Calculated properties

[perturbation theory for the dielectric response (r2SCAN)] Zn3SbBr3 in R3m: optical dielectric constant entering the Fröhlich polaron model = 5.69
[perturbation theory for the dielectric response (r2SCAN)] mercury tin selenide Hg₂SnSe₄ in I4̄: optical dielectric constant entering the Fröhlich polaron model = 9.54
[r2SCAN] Ca2ZnP2 in Pmmn: optical dielectric constant entering the Fröhlich polaron model = 8.78, static dielectric constant ε_0 in the Fröhlich polaron model = 22.8
[perturbation theory for the dielectric response (r2SCAN)] CaY2Te4 in P2/m: optical dielectric constant entering the Fröhlich polaron model = 7.28
[perturbation theory for the dielectric response (r2SCAN)] calcium lutetium selenide CaLu₂Se₄ in P2/m: optical dielectric constant entering the Fröhlich polaron model = 5.99
[perturbation theory for the dielectric response (r2SCAN)] Na2PbSe2 in P-3m1: optical dielectric constant entering the Fröhlich polaron model = 6.58
[perturbation theory for the dielectric response (r2SCAN)] FrGeCl3 in Cmc21: optical dielectric constant entering the Fröhlich polaron model = 3.86
[perturbation theory for the dielectric response (r2SCAN)] LiI in P63mc: optical dielectric constant entering the Fröhlich polaron model = 3.07
[perturbation theory for the dielectric response (r2SCAN)] barium indium telluride BaIn₂Te₄ in I4̄: optical dielectric constant entering the Fröhlich polaron model = 7.28
[perturbation theory for the dielectric response (r2SCAN)] K2HgSnSe4 in I-42m: optical dielectric constant entering the Fröhlich polaron model = 5.95
[perturbation theory for the dielectric response (r2SCAN)] Zn₂GeSe₄ in P4̄2m: optical dielectric constant entering the Fröhlich polaron model = 7.19
[perturbation theory for the dielectric response (r2SCAN)] lithium lead selenide Li₂PbSe₂ in P3̄m1: optical dielectric constant entering the Fröhlich polaron model = 7.15
[perturbation theory for the dielectric response (r2SCAN)] cesium yttrium telluride CsYTe₂ in R3m: optical dielectric constant entering the Fröhlich polaron model = 5.82
[perturbation theory for the dielectric response (r2SCAN)] cadmium tin selenide Cd₂SnSe₄ in I4̄: optical dielectric constant entering the Fröhlich polaron model = 7.05
[r2SCAN] CaZrN2 in R-3m: optical dielectric constant entering the Fröhlich polaron model = 8.59, static dielectric constant ε_0 in the Fröhlich polaron model = 77.4
[perturbation theory for the dielectric response (r2SCAN)] rock-salt rubidium bromide: optical dielectric constant entering the Fröhlich polaron model = 2.45
[perturbation theory for the dielectric response (r2SCAN)] ZnGeI₂F₂ in C2: optical dielectric constant entering the Fröhlich polaron model = 3.92
[perturbation theory for the dielectric response (r2SCAN)] MgTeSe in P2₁3: optical dielectric constant entering the Fröhlich polaron model = 7.88
[perturbation theory for the dielectric response (r2SCAN)] cesium telluride (Cs₂Te) in Pnma: optical dielectric constant entering the Fröhlich polaron model = 4.10
[perturbation theory for the dielectric response (r2SCAN)] barium copper sulfide BaCu₂S₂ in I4/mmm: optical dielectric constant entering the Fröhlich polaron model = 8.46
[perturbation theory for the dielectric response (r2SCAN)] AlBe₄AsSe₄ in I4̄: optical dielectric constant entering the Fröhlich polaron model = 6.27
[perturbation theory for the dielectric response (r2SCAN)] Hg2GeSe4 in I-4: optical dielectric constant entering the Fröhlich polaron model = 9.43
[perturbation theory for the dielectric response (r2SCAN)] zinc-blende magnesium selenide in F4̄3m: optical dielectric constant entering the Fröhlich polaron model = 4.24